{"compound": "MgZnHgO3", "space_group": "P2/m", "system": "+1% uniaxial strain along [001]", "method": "DFT-PBEsol", "energy relative to the unstrained cell [meV/atom]": 0.310, "uniaxial stress, positive in tension [GPa]": 0.895}
{"compound": "MgY2Al", "space_group": "Fm-3m", "method": "DFT-HSE06", "volume [Å³ per atom]": 24.9}
{"compound": "KHI2", "space_group": "R-3m", "method": "SevenNet-0 (machine-learned potential)", "remark": "doubtful: it relaxed to a cell whose proportions differ from the given one's by over 8%", "shear modulus (Hill average) [GPa]": 1.94, "Young's modulus (Hill average) [GPa]": 5.29, "elastic constant C11 [GPa]": 7.69, "elastic constant C12 [GPa]": 3.43, "elastic constant C13 [GPa]": 7.19, "elastic constant C33 [GPa]": 17.84}
{"compound": "Cd2Zn", "space_group": "C2/m", "method": "optB86b-vdW", "remark": "doubtful", "mean Fermi velocity [10⁵ m/s]": 12.99}
{"compound": "NbV2Mo3", "space_group": "C2/m", "method": "DFT-HSE06", "formation energy [eV per atom]": -0.08}
{"compound": "In3AlSe6", "space_group": "R3", "method": "MACE-MPA-0 (machine-learned potential)", "shear modulus (Hill average) [GPa]": 12.15, "Young's modulus (Hill average) [GPa]": 34.07, "elastic constant C11 [GPa]": 88.20, "elastic constant C12 [GPa]": 59.96, "elastic constant C13 [GPa]": 36.89, "elastic constant C33 [GPa]": 83.48}
{"compound": "ZnMgO2", "space_group": "Pmmn", "method": "DFT-r2SCAN", "density [g/cm³]": 5.313, "mean distance to the nearest neighbour [Å]": 2.103, "lattice constant a [Å]": 3.002, "lattice constant b [Å]": 4.233, "lattice constant c [Å]": 5.986, "mean distance from Zn to its 6 nearest neighbours [Å]": 2.133}
{"compound": "TiRu2Ge", "space_group": "Fm-3m", "system": "+1.8% shear strain between [110] and [001]", "method": "optB88-vdW", "calculated band gap [eV]": 0.00}